Q: What does DD-r2SCAN give for interstitial Co in alpha-aluminum oxide (total spin moment of 0 μB in the -1 charge state and 1 μB in the -2 charge state) (remark: a lower electronic state was found; one vibration describes it poorly; from an extrapolated curve; such values missed their lab check)?
A: The Huang–Rhys factor in charge state -2, starting from the geometry of charge state -1 is 75.

Q: What does DFT (r2SCAN) give for a substitutional Sb impurity at the Ga site in gallium(III) nitride (GaN) (total spin moment of 1 μB in the +1 charge state and 0 μB in the 0 charge state) (remark: one vibration describes it poorly; such values missed their lab check)?
A: The Huang–Rhys factor in charge state +1, starting from the geometry of charge state 0 is 36, the effective phonon frequency ħΩ for charge state +1 in the +1/0 configuration coordinate diagram is 33 meV, the effective phonon frequency ħΩ for charge state 0 in the +1/0 configuration coordinate diagram is 26 meV and the emission FWHM at 0 K for hole capture in charge state 0 is 0.46 eV.

Q: What does HISS give for N on a lattice site in silicon (Si) (total spin moment of 0 μB in the +1 charge state and 1 μB in the 0 charge state) (remark: one vibration describes it poorly; such values missed their lab check)?
A: The Huang–Rhys factor in charge state +1, starting from the geometry of charge state 0 is 12, the effective phonon frequency ħΩ for charge state +1 in the +1/0 configuration coordinate diagram is 37 meV, the Huang–Rhys factor in charge state 0, starting from the geometry of charge state +1 is 23 and the effective phonon frequency ħΩ for charge state 0 in the +1/0 configuration coordinate diagram is 23 meV.

Q: What does HISS give for interstitial K in low quartz (silicon dioxide) (total spin moment of 0 μB in the +1 charge state and 1 μB in the 0 charge state) (remark: one charge is never the lowest (negative U); one vibration describes it poorly; from an extrapolated curve; such values missed their lab check)?
A: The Huang–Rhys factor in charge state 0, starting from the geometry of charge state +1 is 150.

Q: What does hybrid DFT (HSE06) give for a substitutional Os impurity at the Hf site in m-hafnia (total spin moment of 0 μB in the -2 charge state and 1 μB in the -3 charge state) (remark: a lower electronic state was found; one charge is never the lowest (negative U); one vibration describes it poorly; from an extrapolated curve; such values missed their lab check)?
A: The Huang–Rhys factor in charge state -3, starting from the geometry of charge state -2 is 140.

Task: estimate the hybrid DFT (HSE06) result for Sn on In's site next to a vacancy of O in InGaZnO4 (space group P2/m) (with its cations ordered, on the In site with 6 O neighbours at a mean 2.19 Å and the O site with 1 Ga + 3 In neighbours at a mean 2.15 Å, net spin 0 μB at charge +3 and 1 μB at charge +2, in a metastable form at charge +2) (remark: one charge is never the lowest (negative U); the pair isn't bound at some charges; one vibration describes it poorly; such values missed their lab check).
Answer: Huang–Rhys factor in charge state +3, starting from the geometry of charge state +2 46, effective phonon frequency ħΩ for charge state +3 in the +3/+2 configuration coordinate diagram 20 meV, effective phonon frequency ħΩ for charge state +2 in the +3/+2 configuration coordinate diagram 18 meV and emission FWHM at 0 K for hole capture in charge state +2 0.38 eV

Task: estimate the hybrid DFT (HSE06) result for a substitutional P impurity at the N site in β-silicon nitride (at the N site with 3 Si neighbors (average distance 1.74 Å), spin moment 1 μB in the +1 charge state and 0 μB in the 0 charge state, with the +1 charge state in a metastable structure) (remark: one charge is never the lowest (negative U); one vibration describes it poorly; from an extrapolated curve; such values missed their lab check).
Answer: Huang–Rhys factor in charge state +1, starting from the geometry of charge state 0 38

Q: What does HISS give for Ge on N's site in wurtzite AlN (space group P63mc) (net spin 0 μB at charge +5 and 1 μB at charge +4) (remark: one charge is never the lowest (negative U); an unsure charge correction; one vibration describes it poorly; such values missed their lab check)?
A: The Huang–Rhys factor in charge state +5, starting from the geometry of charge state +4 is 59, the effective phonon frequency ħΩ for charge state +5 in the +5/+4 configuration coordinate diagram is 31 meV, the Huang–Rhys factor in charge state +4, starting from the geometry of charge state +5 is 76 and the effective phonon frequency ħΩ for charge state +4 in the +5/+4 configuration coordinate diagram is 20 meV.

Task: estimate the DFT (r2SCAN) result for interstitial Si in zinc-blende SiGe (space group F-43m) (an ordered alloy, net spin 1 μB at charge +1 and 0 μB at charge 0) (remark: one charge is never the lowest (negative U); one vibration describes it poorly; one charge would lose its carrier to a band; from an extrapolated curve; such values missed their lab check).
Answer: Huang–Rhys factor in charge state +1, starting from the geometry of charge state 0 29

Task: estimate the DFT (r2SCAN) result for a substitutional Mg impurity at the Hf site in HZO (HfZrO4) (space group #7) (total spin moment of 0 μB in the 0 charge state and 1 μB in the -1 charge state) (remark: the same atoms are lower as another defect; one charge is never the lowest (negative U); one vibration describes it poorly; from an extrapolated curve; such values missed their lab check).
Answer: Huang–Rhys factor in charge state 0, starting from the geometry of charge state -1 28 and Huang–Rhys factor in charge state -1, starting from the geometry of charge state 0 120

Q: What does DFT (r2SCAN) give for S on O's site in monoclinic ZrO2 (space group P21/c) (on the O site with 3 Zr neighbours at a mean 2.09 Å, net spin 0 μB at charge +6 and 1 μB at charge +5, in a metastable form at charge +6) (remark: it has rearranged away from the named sites; one charge is never the lowest (negative U); an unsure charge correction; one vibration describes it poorly; from an extrapolated curve; such values missed their lab check)?
A: The Huang–Rhys factor in charge state +6, starting from the geometry of charge state +5 is 60.